Simulation summary

With CCSD(T)//PBE0-D3(BJ), we obtain for the gas-phase reaction AsH2(NEt2) → AsH + HNEt2 (remark: not checked against measurements) a heat of reaction at 298 K (ΔH, negative if exothermic) of 116.9 kJ mol⁻¹.
With ωB97M-V//PBE0-D3(BJ), we obtain for the gas-phase reaction Al(CH3CH(CH2)CH3)2(CH3O) → Al(CH3CH(CH2)CH3)2 + CH3O (remark: not checked against measurements) a ΔH_rxn at 298 K of 490.2 kJ mol⁻¹.
Calculations on the gas-phase reaction cyclo[C(CH2CH3)CH2CH2CH2CH2CH] → cyclo[C(CH2CH3)CH2CH2CH2CHCH] + H with CCSD(T)//PBE0-D3(BJ) (remark: not checked against measurements) yield a ΔH_rxn at 298 K of 349.1 kJ mol⁻¹.
Calculations on the gas-phase reaction PCl3 + H2O → PCl2(OH) + HCl with PBE0-D3(BJ) (remark: not checked against measurements) yield a heat of reaction at 298 K (ΔH, negative if exothermic) of -18.5 kJ mol⁻¹ and a ΔS(298 K, 1 bar) for the reaction of 1 J/(mol K).
Calculations on the gas-phase reaction SiCl3OH → SiCl2OH + Cl with PBE0-D3(BJ) (remark: not checked against measurements) yield a ΔH_rxn at 298 K of 456.0 kJ mol⁻¹ and a reaction entropy change, ΔSr, at 298 K and 1 bar of 147 J/(mol K).
Calculations on the gas-phase reaction AlH(CH3)2 → Al(CH2)(CH3) + H2 with RPBE//PBE0-D3(BJ) (remark: not checked against measurements) yield a ΔH_rxn at 298 K of 244.5 kJ mol⁻¹.
Calculations on the gas-phase reaction MoO2I2 + SiH4 → MoO2HI + SiH3I with r²SCAN-D4//PBE0-D3(BJ) (remark: not checked against measurements) yield a heat of reaction at 298 K (ΔH, negative if exothermic) of 73.2 kJ mol⁻¹.
Calculations on the gas-phase reaction TaCl4(OtBu) → TaCl4(OH) + Me2C=CH2 with ωB97M(2)//PBE0-D3(BJ) (remark: not checked against measurements) yield a heat of reaction at 298 K (ΔH, negative if exothermic) of 104.6 kJ mol⁻¹.